Simulation summary

Q: What does LAK on r2SCAN geometries give for an O atom (bonded to 2 Ga and 1 Zn; to 1 In, 1 Ga and 1 Zn without the defect; 3.95 Å from the defect) at an O vacancy holding one H (charge -1; as H on metal; the missing O was bonded to 1 In, 1 Ga and 2 Zn; nearest metals Zn at 1.8 Å, In at 2.0 Å, Ga at 2.2 Å, Zn at 2.3 Å and In at 3.4 Å) in amorphous InGaZnO4 generated with a cooling rate of 270 K/ps (remark: such values missed their lab check; a learned potential made the glass; it may ionize in a larger cell; metals trap two of the electrons, and in HSE06 such forms are almost never as stable as charge +1; includes a lasting rearrangement of the glass)?
A: The ¹⁷O quadrupolar coupling constant C_Q is 4.84 MHz.

Task: estimate the HSE06 on r2SCAN geometries result for an O atom (bonded to 3 In and 1 Zn at 2.02 to 2.25 Å) in In-Ga-Zn oxide (amorphous, 4:2:3 metal atomic ratio) (pristine structure from quench run 4) (remark: such values missed their lab check; a learned potential made the glass).
Answer: ¹⁷O quadrupolar coupling constant C_Q 1.67 MHz